TaPt2 (#71) by isotropic Eliashberg theory in PBEsol -> superconducting temperature by isotropic Eliashberg theory 0.3 K
Hf6RuPb2 (P-62m) by isotropic Eliashberg theory in PBEsol -> superconducting temperature by isotropic Eliashberg theory 2.5 K
SrLaCu2Sb2 (#164) by isotropic Eliashberg theory in PBEsol -> superconducting temperature by isotropic Eliashberg theory 0.0 K
ScBeSiAs (#129) by isotropic Eliashberg theory in PBEsol -> superconducting temperature by isotropic Eliashberg theory 0.0 K
CeCo2B2C (#139) by isotropic Eliashberg theory in PBEsol -> superconducting temperature by isotropic Eliashberg theory 0.0 K
Pd3Al2 (I4/mmm) by isotropic Eliashberg theory in PBEsol -> superconducting temperature by isotropic Eliashberg theory 0.0 K
La2Al (#140) by isotropic Eliashberg theory in PBEsol -> superconducting temperature by isotropic Eliashberg theory 5.6 K
Sc4Se3S (R-3m) by isotropic Eliashberg theory in r2SCAN -> superconducting temperature by isotropic Eliashberg theory 3.0 K
ordered CaGa0.5Al0.5Si (#187) by isotropic Eliashberg theory in PBEsol -> superconducting temperature by isotropic Eliashberg theory 2.0 K
Lu2IrPt (#225) by isotropic Eliashberg theory in PBEsol -> superconducting temperature by isotropic Eliashberg theory 0.0 K
RhAuZn2 (#123) by isotropic Eliashberg theory in r2SCAN -> superconducting temperature by isotropic Eliashberg theory 0.0 K
PdAgBe4 (F-43m) by isotropic Eliashberg theory in PBEsol -> superconducting temperature by isotropic Eliashberg theory 0.0 K